rhombohedral Au4B [R-3m]
functional: SevenNet-0 (machine-learned potential)
volume per atom: 17.0 Å3/atom

trigonal PbZn2Se2Te [P3m1]
functional: r2SCAN0
calculated direct band gap: 2.246 eV

hexagonal InSb (indium antimonide) [P-6m2]
functional: mBEEF
calculated bandgap energy: 0.00 eV
experimental value: InSb (sphalerite, F-43m): band gap 0.17 eV (300 K, direct)

C2H8AtN [C2/m]
functional: r2SCAN+D3(BJ)
formation enthalpy: -0.30 eV/atom

bromoform (CHBr3) [P63], under 2 GPa
functional: PET-OMat-S+D3(BJ) (machine-learned potential)
volume per atom: 20.8 Å3/atom

rhombohedral CdTiBr6 [R-3]
functional: r²SCAN
me*: 1.25 m_0

monoclinic KGdSeS [P2/m]
functional: r²SCAN
volume per atom: 28.2 Å3/atom

rhombohedral Ta3Mo5 [R32]
functional: TM
volume per atom: 16.7 Å3/atom

orthorhombic CsPo [Pbam], +3% (001) biaxial strain
functional: optB88-vdW
directionally averaged hole effective mass (harmonic mean): 0.632 m_0

Fe2Co9Pd [P3m1], +2% uniaxial strain along [0001]
functional: DFT-LDA
density of states within about 0.4 eV of the Fermi energy: 1.227 states/eV per atom
spin polarisation near the Fermi level: -26.13 %
maximum site-projected spin moment: 2.555 μ_B

BaSiSe3 [C2/m]
functional: PET-OMat-S (machine-learned potential)
lowest q = 0 optical phonon frequency ν_opt (minus sign if imaginary): 26.14 cm-1

CoCuO4 [I41md], on the lattice of IrCuO4
functional: GGA-PBEsol
transverse sound velocity vt of the polycrystalline aggregate: 3.086 km s⁻¹
elastic Debye temperature θD: 472.8 K